Computed values

When the surface reaction CHC(O)O* + O* ⟶ CC(O)O* + OH* on the Mo(110) slab is calculated with r2SCAN+rVV10//rev-vdW-DF2 (remark: the same calculation in rev-vdW-DF2 missed its lab check), the E_act vs. separately adsorbed reactants is 1.41 eV. When the reaction Ru(acac)2* + H* → Ru(acac)* + Hacac* on Ru(0001) (Hacac: acetylacetone (enol), acac: acetylacetonate) is calculated with RPBE//rev-vdW-DF2 (remark: the saddle is only one stage's, and another may be higher; DFT didn't follow the whole path), the E_act vs. separately adsorbed reactants is 1.21 eV.